Calculated properties

## a-SiO<sub>2</sub> surface at a coverage of 4.1 OH/nm², band of the antisymmetric Si-O stretch of O bonded to two Si (one mode per cell) at the reacting site before the step O-H* + O-Si(nPr)Cl2* → (O)2Si(nPr)Cl* + HCl (earlier: Si(nPr)Cl3 binds at O-H and loses Cl as HCl), 1.5 nm² cell
rev-vdW-DF2 results
remark: not checked against measurements; one small patch, and a learned potential made the glass
IR intensity per cell with the field normal to the surface: 170 km/mol